{"formula": "Zr30GaSn18Si5", "sg": "R-3m, rhombohedral", "xc": "r2SCAN", "heat of formation [eV atom⁻¹]": -0.77}